First-principles data

formula & symmetry & case & theory & remark & result \\
\hline
Ga2Al4PAs5 & P3m1 & neutral Al vacancy (site 4 of 4), 36-atom supercell, elemental reference states & r2SCAN & doubtful: it includes the strain energy of another functional's geometry & energy of formation 4.56 eV \\
CrTiN2 & P4/mmm & (110) surface, 4.2 Å film & SevenNet-0 (machine-learned potential) & - & E_surf 1.03 J m-2 \\
Fe3Sn & - & (0001) slab, ~8 Å thick, outermost Sn replaced by Ga & PBEsol & - & WF 4.78 eV \\
LuNiP(110) surface & F-43m & d_slab = 4.1 Å & HSE06 & doubtful: the step to a band edge, which was taken from another method's bands, may not hold here & electron affinity χ 2.64 eV \\
Ga4AlSb5(100) surface & Imm2 & d_slab = 6.5 Å & HSE06 & - & ionization potential 5.07 eV \\
Ag2CuAl(010) surface & Cm & d_slab = 5.9 Å & r2SCAN & - & average DOS within approximately ±0.2 eV of the Fermi level 0.254 states/eV per atom \\
TiPtSi & I-4m2 & substitutional Ta on the Ti site, -0.8% biaxial strain in the (001) plane (indexed on the ordered cell), 25% Ta doping & PBE & - & a-axis lattice constant 4.138 angstrom; c-axis length 6.018 angstrom; doped-site bond distance d_avg, averaged over the 4 nearest neighbours 2.568 angstrom; volumetric strain based on volume per atom 1.129 % \\
Ag4Br3Cl & Pm-3m & - & PBEsol & - & frequency of the highest optical mode at Γ in the computed cell 145.4 1/cm; energy relative to the composition-weighted average of AgCl and AgBr in their Fm-3m forms 4.236 meV/atom \\